Computed values

Q: What does r²SCAN on HSE06 geometries give for a nitrogen self-interstitial in beta-Si₃N₄ (charge +2, spin 1/2, about Cs symmetry, nucleus: N with 1 N at 1.17 Å and 2 Si at 1.94 Å, part of the defect, 1.17 Å from the atom with the most spin) (remark: in a test radical the isotropic part was over 25% off the all-electron value)?
A: The ¹⁴N Fermi contact hyperfine constant is -3.44 MHz and the dipolar hyperfine coupling T of ¹⁴N (A∥ = A_iso + 2T) is 9.33 MHz.

Q: What does PBEsol on HSE06 geometries give for nickel in an interstitial position in GaN (charge +1, spin 1/2, about Cs symmetry, nucleus: N with 1 Ni at 1.92 Å and 4 Ga at 1.93 to 2.10 Å, 1.92 Å from the atom with the most spin)?
A: The ¹⁴N Fermi contact hyperfine constant is 3.03 MHz, the dipolar hyperfine coupling T of ¹⁴N (A∥ = A_iso + 2T) is 4.88 MHz, the ¹⁴N quadrupole coupling constant e²qQ/h is -0.71 MHz and the Voronoi spin population of the atom is 0.100 electrons.